hexagonal La2O3 in P-3m1, Ge on La's site next to interstitial H; HSE; E_bind (Fermi level at the host's own trapped hole's level, > 0 is attractive) 0.70 eV; E_bind (Fermi energy at mid-gap, > 0 is attractive) 0.70 eV
4H-silicon carbide, vacant Si site complexed with a B dopant on a Si site; HSE (remark: B_Si–v_Si(-4) may not be converged; B_Si–v_Si can rearrange into a lower defect); ε(3−/4−) − Ev 3.02 eV; Ec − ε(3−/4−) 0.12 eV
cubic PtSbTb in F-43m, Sn dopant on a Sb site, defect formation energy minimized over growth conditions; r2SCAN with HSE06 band edges; formation energy E_f of the defect with charge 0 for a Fermi level at the top of the valence band -0.03 eV; formation energy E_f of the defect with charge -1 for a Fermi level at the top of the valence band -0.01 eV
monoclinic Ca3IrO6Sr in C2, (110) face, terminated by O over 2 Ca, O and Ca, from the bulk band edges; r²SCAN; ionization potential 2.9 eV